At the DFT (LDA) level, nickel on the vanadium site (Ni_V) in VTi2CN2 (I4/mmm) (1 in every 5 substituted) shows an average DOS within approximately ±0.4 eV of the Fermi level of 0.416 states/eV per atom.
According to DFT (r2SCAN), the (010) face of CdLiCsO2 (P-1) (11.2-Å-thick slab) has an E_vac − E_CBM of 2.01 eV.
According to SevenNet-l3i5 (machine-learned potential), a neutral vacant gallium site (VGa) (site 1 of 6) in Ga6P3As2Sb (Pm) (supercell size: 24 atoms, reference: pure elements) has a formation enthalpy of 2.79 eV.
According to DFT (r2SCAN), a neutral vacant scandium site (VSc) in ZrSc2O (Cmmm) (supercell size: 36 atoms, reference: pure elements) has a formation enthalpy of 2.37 eV.
According to HISS, the (100) surface of Co2Pt2Ni5 (C2/m) (10.2 Å film) has a magnetization M of 1.12 Bohr magnetons per atom.
According to DFT (r2SCAN), a neutral lithium interstitial defect (Li_i) in Al7GaP7As (Cm) (cell size N_atoms = 32) has a calculated width of the largest electronic gap close to E_F of 1.784 eV and a calculated ε(lowest unoccupied) − ε(highest occupied) of 0.000 eV.
At the PET-OMat-S (machine-learned potential) level, Zn12CuAg3 (P4/mmm) shows a second-order elastic constant C44 of 20.55 GPa and an isotropic Poisson ratio (VRH) of 0.425.
According to DFT (r2SCAN), the (110) surface of Fr2NaInF6 (Fm-3m) (6.4 Å film) has a calculated E_g^dir of 5.810 eV.
At the r2SCAN+D3(BJ)-ATM level, a neutral vacant copper site (VCu) (site 3 of 4) in Zn2Cu9Ge (P4/mmm) (cell size N_atoms = 48) shows an average DOS within approximately ±0.4 eV of the Fermi level of 0.282 states/eV per atom.
At the DFT (r2SCAN) level, Nb5Ta3N6 (Amm2) shows a speed of sound (longitudinal, polycrystalline) of 6.761 km s⁻¹, a S-wave velocity of the polycrystalline material of 3.629 km s⁻¹ and an elastic-constant Debye temperature T_D of 529.3 K.
At the DFT (PBEsol) level, the (11-20) face of ZnCd4S4Se (R3m) (8.2-Å-thick slab) shows an ionization potential (IP) of 5.94 eV.
At the DFT (LDA) level, Sn2Ge2RuP4 (P1) (remark: doubtful: it includes the strain energy of another functional's geometry) shows an alloy formation enthalpy from the P1 parent compounds Ge4RuP4 and Sn4RuP4 of 34.15 meV per atom.
At the hybrid DFT (HSE06) level, the (101) face of RuBaP (P4/nmm) (3.7-Å-thick slab) (remark: doubtful: it includes the strain energy of another functional's geometry) shows a surface energy per unit area of 1.00 J/m2.
According to r2SCAN+SOC, Cu5Rh (Cmmm) has an average DOS within approximately ±0.2 eV of the Fermi level of 0.460 states/eV per atom.
At the DFT (LDA) level, VNbO5 (P21/m) (remark: doubtful: it includes the strain energy of another functional's geometry) shows an E_f of -2.71 eV per atom.
At the hybrid DFT (HSE06) level, HgCdMg3SeTe4 (Cm) shows an average volume per atom of 32.9 Å^3/atom.
According to hybrid DFT (HSE06), substitutional antimony (SbCo) in face-centered cubic Co (1 in every 27 substituted) (remark: doubtful: it includes the strain energy of another functional's geometry) has a substitutional energy of 0.58 eV.
At the MS0 level, the (010) face of NbTi5 (Amm2) (9.8-Å-thick slab) shows an average DOS within approximately ±0.2 eV of the Fermi level of 1.246 states/eV per atom.
At the DFT (PBEsol) level, the (110) face of Sn4GeSe5 (I4) (13.1-Å-thick slab) shows an E_vac − E_CBM of 3.79 eV.
At the DFT (r2SCAN) level, hydrogen on the oxygen site (H_O) (site 1 of 7) in V4Ba3O13 (C2/c) (1 in every 26 substituted) shows a substitutional energy of 5.11 eV.
At the DFT (PBEsol) level, nickel on the zinc site (NiZn) in SnZnRh (F-43m) (1 in every 8 substituted) shows a substitutional energy of 0.76 eV.
According to mBEEF, P substituting for S in YAgSSe (R-3m) (1 in 8) has a net magnetic moment of the simulation cell (spin only) of 0.998 μB and a largest local spin magnetic moment μ_spin of 0.254 μB.
At the DFT (LDA) level, the (11-20) surface of LaSF (P-6m2) (4.1 Å film) (remark: doubtful: it includes the strain energy of another functional's geometry) shows a surface energy per unit area of 0.75 J/m2.
At the GAM level, the (001) face of Al2NiSc (Cmcm) (13.3-Å-thick slab) shows a vacuum work function of 3.86 eV.
According to DFT (PBEsol), scandium on the zirconium site (ScZr) (site 1 of 2) in Zr4C2SbS (P-6m2) (1 in every 16 substituted) has a substitutional energy of 0.05 eV.
At the DFT (r2SCAN) level, the (001) face of PtIr (I41/amd) (11.6-Å-thick slab) shows an average DOS within approximately ±0.2 eV of the Fermi level of 1.291 states/eV per atom.
According to DFT (r2SCAN), the (10-10) face of RuBe2 (P63/mmc) (11.2-Å-thick slab) has a mean NN distance of 2.239 angstrom, a separation of the film's two opposite outermost atomic planes of 10.09 angstrom and a minimum atomic pair distance r_min of 2.040 angstrom.
According to DFT (r2SCAN), iron on the cobalt site (FeCo) in AlCo2Si2 (P-3m1) (1 in every 18 substituted) has a length of lattice vector a of 3.894 angstrom, a unit cell dimension c of 4.587 angstrom, a ⟨d⟩ from the doped site to its 11 NNs of 2.444 angstrom and a volume change per atom of 0.085 %.
At the hybrid DFT (HSE06) level, a neutral sulfur antisite on the selenium site (SSe) in Pb4S3Se (Pmmm) (cell size N_atoms = 32) shows a calculated width of the largest electronic gap close to E_F of 0.772 eV and a calculated ε(lowest unoccupied) − ε(highest occupied) of 0.772 eV.
At the vdW-DF3-opt1 level, RhBa6Sb2 (P31m) shows an average DOS within approximately ±0.4 eV of the Fermi level of 0.847 states/eV per atom.
According to PBEsol+SOC, Au2Nb (P6/mmm) has an average DOS within approximately ±0.4 eV of the Fermi level of 0.384 states/eV per atom.
According to MACE-MPA-0 (machine-learned potential), Sb4As2Te3Se (Cm) (remark: doubtful: it includes the strain energy of another functional's geometry) has an alloy formation enthalpy from the C2/m parent compounds Sb2AsTe2 and Sb2AsSe2 of 6.596 meV per atom.